Relaxed structures from a DFT study of an ordered monolayer of the carboxylic acid C13H10O2 (R-COOH → RCOO* + ½ H2, R = biphenyl-4-yl) on bare RuAl(110)

They can include metastable forms, forms that only their symmetry keeps from distorting, and reference structures, such as a clean host or a free molecule. Many lattices were held, and may come from another functional. Learned potentials proposed many of the starting structures, and made any amorphous part.

A slab (16 Al, 26 C, 18 H, 4 O and 16 Ru atoms), relaxed in rev-vdW-DF2 with the first 16 atoms held:
80
Lattice="2.9768 8.4196 0 -5.9535 0 0 0 0 36" pbc="T T F"
Al -4.465 0 1
Al -1.488 0 1
Ru -2.977 2.105 1
Ru 0 2.105 1
Al -1.488 4.21 1
Al 1.488 4.21 1
Ru -2.977 6.315 1
Ru 0 6.315 1
Ru -2.977 0 3.105
Ru 0 0 3.105
Al -4.465 2.105 3.105
Al -1.488 2.105 3.105
Ru -2.977 4.21 3.105
Ru 0 4.21 3.105
Al -1.488 6.315 3.105
Al 1.488 6.315 3.105
Al -4.466 0.001 5.23
Al -1.487 0.005 5.23
Ru -2.97 2.107 5.214
Ru -0.011 2.104 5.211
Al -1.484 4.208 5.225
Al 1.484 4.212 5.229
Ru -2.977 6.313 5.21
Ru 0.002 6.319 5.207
Al -4.473 2.102 7.231
Al -1.483 2.101 7.314
Al -1.484 6.248 7.259
Al 1.484 6.376 7.266
Ru -3.031 0.004 7.405
Ru -3.03 4.209 7.394
Ru 0.054 4.212 7.406
Ru -2.921 8.414 7.408
O -3.317 4.161 9.47
O 0.36 4.291 9.486
O -2.62 8.214 9.478
O -0.346 8.37 9.491
C -4.454 4.174 10.065
C -1.48 8.205 10.069
C -4.451 3.997 11.535
H 2.472 7.146 11.53
C -1.475 7.941 11.528
H -2.428 3.252 11.572
H -2.435 0.23 11.817
H -0.522 4.704 11.791
C -2.605 7.375 12.14
C -3.31 3.486 12.172
C 0.355 4.284 12.29
C -0.332 8.205 12.298
C -3.328 3.243 13.541
C -2.587 7.072 13.497
C 0.347 4.042 13.66
C -0.327 7.916 13.659
H -3.451 6.577 13.949
H -2.454 2.795 14.021
H -0.54 4.294 14.247
C -4.477 3.506 14.307
C -1.45 7.341 14.282
H 0.554 8.16 14.259
H -0.521 2.326 15.716
H 0.567 6.175 15.69
C -1.433 7.004 15.722
C -4.498 3.207 15.754
H -2.529 4.028 16.143
H 2.523 7.747 16.102
C 0.335 2.595 16.342
C -0.303 6.407 16.309
C -2.553 7.256 16.533
C -3.397 3.516 16.571
C 0.319 2.29 17.702
C -0.3 6.055 17.659
C -3.417 3.217 17.934
C -2.543 6.923 17.887
H -0.555 1.795 18.134
H 0.574 5.554 18.082
C -4.533 2.599 18.503
C -1.42 6.316 18.453
H -3.421 7.14 18.502
H -2.556 3.483 18.552
H -1.419 6.041 19.511
H -4.543 2.357 19.568

A slab (16 Al, 26 C, 18 H, 4 O and 16 Ru atoms), relaxed in rev-vdW-DF2 with the first 16 atoms held:
80
Lattice="2.9768 8.4196 0 -5.9535 0 0 0 0 36" pbc="T T F"
Al -4.465 0 1
Al -1.488 0 1
Ru -2.977 2.105 1
Ru 0 2.105 1
Al -1.488 4.21 1
Al 1.488 4.21 1
Ru -2.977 6.315 1
Ru 0 6.315 1
Ru -2.977 0 3.105
Ru 0 0 3.105
Al -4.465 2.105 3.105
Al -1.488 2.105 3.105
Ru -2.977 4.21 3.105
Ru 0 4.21 3.105
Al -1.488 6.315 3.105
Al 1.488 6.315 3.105
Al -4.457 0.008 5.213
Al -1.48 0.006 5.202
Ru -2.975 2.116 5.208
Ru -0.006 2.114 5.206
Al -1.483 4.205 5.23
Al 1.476 4.219 5.216
Ru -2.953 6.301 5.235
Ru -0.022 6.316 5.222
Al 1.471 6.346 7.238
Ru -5.922 0.023 7.302
Al -4.474 2.075 7.258
Al -1.472 2.11 7.303
Ru -2.964 0.032 7.361
Ru -3.049 4.172 7.368
Ru 0.044 4.21 7.39
Al -1.509 6.252 7.422
O -2.025 6.954 9.149
O -3.352 4.078 9.455
O 0.339 4.36 9.476
O -0.14 8.159 9.467
C -1.14 7.53 9.93
C -4.489 4.114 10.045
H -3.277 6.502 11.212
C -1.313 7.38 11.384
H -2.509 3.022 11.516
C -4.521 3.799 11.494
H -0.597 4.485 11.754
C -2.482 6.798 11.901
H 0.618 8.226 11.855
C -3.403 3.218 12.113
C 0.267 4.026 12.24
C -0.28 7.753 12.261
C -2.604 6.566 13.267
C -3.455 2.871 13.459
C 0.223 3.677 13.586
C -0.399 7.497 13.621
H -3.502 6.073 13.651
H -2.596 2.38 13.924
C -1.553 6.886 14.147
C -4.618 3.093 14.219
H -0.68 3.885 14.166
H 0.411 7.783 14.299
H -0.708 1.864 15.512
C -4.676 2.712 15.646
C -1.644 6.541 15.582
H 0.352 5.707 15.679
H 2.292 7.279 15.825
H -2.71 3.489 16.128
C 0.133 2.09 16.174
C -0.56 5.931 16.238
C -2.821 6.779 16.312
C -3.595 2.968 16.507
C 0.072 1.726 17.517
C -0.656 5.554 17.578
C -2.908 6.425 17.658
H -0.82 1.225 17.902
C -3.659 2.608 17.853
H 0.183 5.04 18.054
H 2.127 6.636 18.212
C -1.829 5.808 18.294
C -4.799 1.982 18.363
H -2.814 2.833 18.509
H -1.904 5.516 19.345
H -4.843 1.692 19.415

A slab (16 Al, 26 C, 18 H, 4 O and 16 Ru atoms), relaxed in rev-vdW-DF2 with the first 16 atoms held:
80
Lattice="11.907 0 0 0 4.2098 0 0 0 36" pbc="T T F"
Al 1.488 0 1
Al 4.465 0 1
Al 7.442 0 1
Al 10.419 0 1
Ru 0 2.105 1
Ru 2.977 2.105 1
Ru 5.954 2.105 1
Ru 8.93 2.105 1
Ru 0 0 3.105
Ru 2.977 0 3.105
Ru 5.954 0 3.105
Ru 8.93 0 3.105
Al 1.488 2.105 3.105
Al 4.465 2.105 3.105
Al 7.442 2.105 3.105
Al 10.419 2.105 3.105
Ru 0.009 2.104 5.211
Ru 2.967 2.103 5.211
Ru 5.964 2.103 5.212
Ru 8.92 2.103 5.212
Al 1.488 4.208 5.219
Al 4.468 4.207 5.229
Al 7.44 4.208 5.224
Al 10.418 4.209 5.228
Al 4.466 2.122 7.224
Al 10.419 2.098 7.23
Al 1.487 2.114 7.313
Al 7.442 2.104 7.317
Ru 3.01 0.007 7.394
Ru 5.918 0.001 7.411
Ru 11.874 0.002 7.398
Ru 8.966 4.204 7.402
O 3.312 0.248 9.46
O 5.591 0.182 9.494
O 9.289 4.061 9.474
O 11.568 4.16 9.48
C 4.449 0.398 10.039
C 10.429 4.083 10.066
H 2.37 1.546 11.307
C 4.43 0.92 11.427
C 10.419 4.045 11.547
H 0.612 0.284 11.725
H 8.334 3.517 11.671
H 6.514 0.511 11.786
C 3.252 1.478 11.949
C 5.593 0.912 12.211
C 9.227 3.786 12.24
C 11.589 0.113 12.27
C 3.227 1.972 13.248
C 5.558 1.398 13.513
H 2.312 2.436 13.628
C 9.194 3.873 13.626
C 11.547 0.205 13.657
H 6.462 1.348 14.127
C 4.372 1.919 14.065
H 0.548 0.478 14.203
H 8.261 3.662 14.157
C 10.342 0.017 14.36
C 4.327 2.39 15.465
H 6.336 3.195 15.466
C 10.275 0.234 15.82
H 8.32 1.162 15.75
H 2.313 1.677 15.821
C 5.436 3.018 16.06
C 3.172 2.202 16.246
H 0.316 3.593 16.244
C 9.145 0.844 16.394
C 11.344 4.091 16.663
C 5.392 3.45 17.385
C 3.13 2.627 17.574
C 9.086 1.1 17.762
H 6.261 3.954 17.817
C 11.281 0.131 18.033
C 4.237 3.257 18.148
H 8.21 1.604 18.181
H 2.229 2.449 18.167
C 10.154 0.743 18.588
H 0.21 4.05 18.674
H 4.202 3.599 19.184
H 10.113 0.948 19.66

A slab (20 Al, 26 C, 18 H, 4 O and 20 Ru atoms), relaxed in rev-vdW-DF2 with the first 20 atoms held:
88
Lattice="-8.9303 8.4196 0 -2.9768 -4.2098 0 0 0 36" pbc="T T F"
Ru -2.977 -2.105 1
Al -4.465 0 1
Al -1.488 0 1
Ru -8.93 2.105 1
Ru -5.954 2.105 1
Ru -2.977 2.105 1
Al -10.419 4.21 1
Al -7.442 4.21 1
Al -4.465 4.21 1
Ru -8.93 6.315 1
Al -4.465 -2.105 3.105
Al -1.488 -2.105 3.105
Ru -5.954 0 3.105
Ru -2.977 0 3.105
Ru 0 0 3.105
Al -7.442 2.105 3.105
Al -4.465 2.105 3.105
Ru -8.93 4.21 3.105
Ru -5.954 4.21 3.105
Al -7.442 6.315 3.105
Ru -2.97 -2.106 5.2
Al -7.432 0.003 5.163
Al -4.47 -0.022 5.238
Al -1.494 0.003 5.211
Ru -8.941 2.106 5.237
Ru -5.937 2.096 5.217
Ru -3.012 2.088 5.242
Al -10.425 4.225 5.228
Al -7.458 4.209 5.171
Ru -8.909 6.324 5.226
Al -4.438 -2.075 7.245
Ru -5.958 4.144 7.208
Al -1.443 -2.028 7.265
Ru -6.062 -0.02 7.298
Al -7.445 2.077 7.294
Ru -8.958 4.242 7.335
Ru -2.93 -4.13 7.376
Ru -2.956 -0.031 7.392
Al -7.462 6.242 7.366
Al -4.523 1.998 7.483
O -9.522 2.712 8.895
O -3.97 2.477 9.238
O -2.756 0.585 9.443
C -9.919 3.918 9.403
O -11.181 4.245 9.37
C -3.097 1.735 9.87
H -7.466 3.002 10.165
C -8.978 4.549 10.342
C -7.734 3.95 10.638
H -10.253 6.256 10.722
H -6.462 -0.011 10.923
C -5.378 -1.88 11.021
C -9.304 5.768 10.963
H -1.098 0.634 11.295
C -5.665 -0.565 11.428
C -6.861 4.545 11.535
C -4.322 -2.568 11.638
H -5.902 4.055 11.721
C -8.427 6.344 11.873
C -7.192 5.744 12.2
C -4.908 0.044 12.42
H -8.724 7.277 12.355
C -3.583 -1.955 12.64
H -5.135 1.081 12.679
H -2.786 -2.527 13.117
C -3.845 -0.634 13.054
C -9.283 2.111 13.236
H -10.205 4.075 13.234
H -5.131 4.517 13.531
C -9.451 3.433 13.693
C -8.259 1.346 13.83
H -1.435 -1.465 14.074
C -3.019 0.023 14.095
H -4.36 1.703 14.408
C -1.792 -0.532 14.513
C -3.412 1.239 14.687
C -8.637 3.966 14.691
C -7.441 1.88 14.825
H -8.781 5.002 15.01
H -6.661 1.256 15.271
C -7.625 3.194 15.265
C -0.992 0.104 15.461
C -2.612 1.877 15.633
H -8.968 8.074 15.75
C -4.371 -2.893 16.025
H -6.983 3.614 16.042
H -5.918 -1.384 16.065
H -3.738 -2.383 16.755

A slab (20 Al, 26 C, 18 H, 4 O and 20 Ru atoms), relaxed in rev-vdW-DF2 with the first 20 atoms held:
88
Lattice="-8.9303 8.4196 0 -2.9768 -4.2098 0 0 0 36" pbc="T T F"
Ru -2.977 -2.105 1
Al -4.465 0 1
Al -1.488 0 1
Ru -8.93 2.105 1
Ru -5.954 2.105 1
Ru -2.977 2.105 1
Al -10.419 4.21 1
Al -7.442 4.21 1
Al -4.465 4.21 1
Ru -8.93 6.315 1
Al -4.465 -2.105 3.105
Al -1.488 -2.105 3.105
Ru -5.954 0 3.105
Ru -2.977 0 3.105
Ru 0 0 3.105
Al -7.442 2.105 3.105
Al -4.465 2.105 3.105
Ru -8.93 4.21 3.105
Ru -5.954 4.21 3.105
Al -7.442 6.315 3.105
Ru -2.98 -2.084 5.215
Al -4.482 0.008 5.19
Al -1.452 -0.001 5.235
Ru -8.933 2.086 5.217
Ru -5.971 2.096 5.25
Ru -2.961 2.096 5.219
Al -10.434 4.214 5.222
Al -7.449 4.194 5.18
Al -4.478 4.19 5.247
Ru -8.915 6.318 5.17
Al -10.343 6.341 7.224
Al -4.51 -2.237 7.318
Ru -3.035 -0.063 7.269
Ru -5.863 0.058 7.33
Al -7.587 1.926 7.313
Al -4.363 2.214 7.266
Ru -8.904 4.287 7.251
Al -7.439 6.386 7.284
Ru -11.867 4.193 7.442
Ru -6.118 4.161 7.433
O -5.127 1.629 8.891
O -7.104 2.833 8.906
O -3.945 -1.547 9.006
C -5.778 2.819 9.167
O -2.709 -3.389 9.424
C -3.069 -2.213 9.74
H -3.271 2.873 10.216
C -5.302 3.627 10.303
H -3.57 0.331 10.501
H -7.21 4.598 10.622
C -3.963 3.551 10.724
C -2.443 -1.487 10.85
C -6.172 4.522 10.954
C -2.795 -0.149 11.106
H -10.072 5.302 11.403
C -10.35 6.34 11.606
C -6.493 0.124 11.782
C -5.71 5.306 12.004
H -5.455 0.024 12.112
C -2.135 0.568 12.093
H -2.405 1.616 12.238
C -7.357 1.009 12.457
H -6.399 6.012 12.476
C -9.704 7.066 12.599
C -1.113 -0.014 12.873
H -4.827 1.888 12.979
H -8.942 6.562 13.195
C -6.888 1.772 13.632
C -5.533 2.123 13.779
C -3.399 -3.445 13.927
H -4.883 -1.862 14.016
H -10.641 3.623 14.124
C -3.928 -2.227 14.399
C -11.107 4.544 14.479
H -8.825 1.826 14.601
C -7.778 2.131 14.662
C -5.086 2.806 14.908
H -4.033 3.086 14.992
C -3.261 -1.467 15.357
C -10.443 5.298 15.444
H -3.692 -0.518 15.687
C -7.33 2.815 15.792
H -9.484 4.946 15.833
C -2.046 -1.909 15.886
C -5.981 3.156 15.922
H -1.514 -1.305 16.624
H -8.036 3.062 16.589
H -5.629 3.692 16.806

A slab (20 Al, 26 C, 18 H, 4 O and 20 Ru atoms), relaxed in rev-vdW-DF2 with the first 20 atoms held:
88
Lattice="2.9768 8.4196 0 -5.9535 4.2098 0 0 0 36" pbc="T T F"
Ru -2.977 2.105 1
Ru 0 2.105 1
Al -4.465 4.21 1
Al -1.488 4.21 1
Al 1.488 4.21 1
Ru -2.977 6.315 1
Ru 0 6.315 1
Al -1.488 8.42 1
Al 1.488 8.42 1
Ru -2.977 10.524 1
Ru 0 0 3.105
Al -1.488 2.105 3.105
Ru -2.977 4.21 3.105
Ru 0 4.21 3.105
Al -4.465 6.315 3.105
Al -1.488 6.315 3.105
Al 1.488 6.315 3.105
Ru -2.977 8.42 3.105
Ru 0 8.42 3.105
Al -1.488 10.524 3.105
Ru -2.99 2.113 5.236
Ru 0.001 2.119 5.202
Al -4.51 4.208 5.228
Al -1.474 4.221 5.186
Ru -2.997 6.302 5.247
Ru 0.008 6.32 5.189
Al -1.502 8.422 5.18
Al 1.507 8.432 5.188
Ru -2.964 10.518 5.229
Al 1.48 4.221 5.253
Al -1.446 2.084 7.285
Ru -2.964 4.194 7.251
Al -4.522 6.27 7.316
Al -1.464 6.286 7.263
Al 1.505 6.333 7.276
Ru -0.006 8.376 7.251
Ru 0 4.251 7.434
Ru -2.99 8.446 7.371
Ru 2.95 8.433 7.428
Al -1.501 10.484 7.401
O -3.595 6.879 8.853
O -3.715 2.797 9.022
O 0.749 4.233 9.411
C -3.947 8.083 9.409
O -5.448 4.186 9.496
C -4.283 3.745 9.758
H -1.567 6.979 10.104
C -2.983 8.598 10.398
H -1.76 3.066 10.48
C -1.772 7.914 10.631
C -3.501 4.291 10.87
H 1.775 6.102 10.947
C -2.188 3.853 11.105
C -3.253 9.761 11.139
H -5.038 5.692 11.458
C -0.867 8.383 11.567
C -4.032 5.319 11.671
H 0.04 7.804 11.75
C -1.432 4.42 12.121
C -2.338 10.22 12.084
H -0.422 4.041 12.283
C -1.123 9.543 12.325
H 1.553 9.009 12.43
H -2.562 11.144 12.623
C -3.268 5.878 12.685
C -1.951 5.438 12.943
H 0.772 5.336 13.234
H -3.687 6.709 13.258
C 1.206 9.629 13.262
C -0.148 10.012 13.332
C 0.271 5.892 14.029
C -1.13 6.045 14.014
H 0.196 1.329 14.128
C -0.848 1.643 14.211
C -0.533 10.857 14.39
H -1.577 11.166 14.487
H 2.134 6.331 15.011
C 1.049 6.468 15.031
C -1.712 6.804 15.047
H -2.796 6.933 15.085
C -1.247 2.487 15.25
C -2.584 2.884 15.331
H -0.521 2.845 15.984
C 0.455 7.226 16.042
C -0.931 7.391 16.042
H -2.908 3.55 16.135
H 1.066 7.693 16.816
H -1.412 7.981 16.825

A slab (20 Al, 26 C, 18 H, 4 O and 20 Ru atoms), relaxed in rev-vdW-DF2 with the first 20 atoms held:
88
Lattice="2.9768 8.4196 0 -5.9535 4.2098 0 0 0 36" pbc="T T F"
Ru -2.977 2.105 1
Ru 0 2.105 1
Al -4.465 4.21 1
Al -1.488 4.21 1
Al 1.488 4.21 1
Ru -2.977 6.315 1
Ru 0 6.315 1
Al -1.488 8.42 1
Al 1.488 8.42 1
Ru -2.977 10.524 1
Ru 0 0 3.105
Al -1.488 2.105 3.105
Ru -2.977 4.21 3.105
Ru 0 4.21 3.105
Al -4.465 6.315 3.105
Al -1.488 6.315 3.105
Al 1.488 6.315 3.105
Ru -2.977 8.42 3.105
Ru 0 8.42 3.105
Al -1.488 10.524 3.105
Ru -2.99 2.113 5.236
Ru 0.001 2.119 5.202
Al -4.51 4.208 5.228
Al -1.474 4.222 5.185
Ru -2.998 6.302 5.247
Ru 0.008 6.32 5.189
Al -1.502 8.422 5.18
Al 1.507 8.432 5.187
Ru -2.964 10.518 5.229
Al 1.48 4.221 5.253
Ru -2.963 4.195 7.25
Al -1.446 2.085 7.285
Al -4.523 6.27 7.316
Al -1.464 6.286 7.263
Al 1.504 6.333 7.277
Ru -0.006 8.377 7.252
Ru 0 4.252 7.433
Ru -2.99 8.446 7.37
Ru 2.949 8.434 7.428
Al -1.501 10.484 7.401
O -3.597 6.878 8.853
O -3.716 2.799 9.023
O 0.749 4.234 9.411
C -3.947 8.083 9.409
O -5.449 4.188 9.497
C -4.286 3.745 9.76
H -1.572 6.97 10.103
C -2.982 8.593 10.399
H -1.767 3.058 10.487
C -1.774 7.904 10.632
C -3.505 4.289 10.875
H 1.782 6.1 10.95
C -2.194 3.846 11.112
C -3.247 9.757 11.142
H -5.039 5.693 11.463
C -0.866 8.369 11.568
C -4.034 5.316 11.677
H 0.038 7.786 11.751
C -1.438 4.409 12.13
C -2.331 10.21 12.087
H -0.429 4.027 12.292
C -1.118 9.529 12.327
H 1.556 8.99 12.428
H -2.551 11.135 12.628
C -3.27 5.872 12.693
C -1.954 5.428 12.952
H 0.768 5.32 13.241
H -3.687 6.703 13.266
C 1.212 9.609 13.261
C -0.142 9.994 13.334
C 0.269 5.876 14.038
C -1.132 6.032 14.023
H 0.204 1.306 14.124
C -0.84 1.621 14.21
C -0.524 10.838 14.394
H -1.567 11.148 14.493
H 2.134 6.31 15.018
C 1.049 6.448 15.039
C -1.712 6.79 15.057
H -2.796 6.921 15.097
C -1.237 2.464 15.25
C -2.573 2.863 15.334
H -0.509 2.82 15.983
H -2.895 3.528 16.139
C 0.456 7.206 16.051
C -0.929 7.374 16.052
H 1.069 7.672 16.826
H -1.408 7.966 16.837
